compound; space group; case; theory; remark; γ_surf [J/m2]
SrAg2S2; P-3m1; (0001) surface, 6.9 Å film; DFT (LDA); doubtful: it includes the strain energy of another functional's geometry; 0.48